First-principles data

Q: What does rigid-ion Morse (force field) give for SnZrBa2O6 [Fm-3m] (remark: doubtful: the cell and its end members may not have kept one structure)?
A: The enthalpy of mixing ΔH_mix from the Pm-3m end members BaSnO3 and BaZrO3 is -0.746 meV atom⁻¹.